Computed values

[r²SCAN+rVV10] ZnY8P3Te4 (space group R-3m): computed VBM–CBM gap = 0.00 eV
[r²SCAN+rVV10 shifted to the HSE06 gap] C12H20N2O6 (space group P-1): refractive index n (λ → ∞) = 1.61, high-frequency relative permittivity = 2.58, refractive index n (λ = 589 nm) = 1.62, birefringence in the long-wavelength limit = 0.180, birefringence at a wavelength of 589 nm = 0.191, Abbe number = 58
[r²SCAN+rVV10 shifted to the HSE06 gap] ZnLaTlSe3 (space group Cmcm): refractive index n (λ → ∞) = 2.61, high-frequency relative permittivity = 6.84, refractive index n (λ = 589 nm) = 2.84, birefringence in the long-wavelength limit = 0.102, birefringence at a wavelength of 589 nm = 0.119, direct absorption onset at α = 1 μm⁻¹ = 2.65 eV
[r2SCAN] Co4CaSb12 (space group Im-3): magnetic moment = 0.10 μB/atom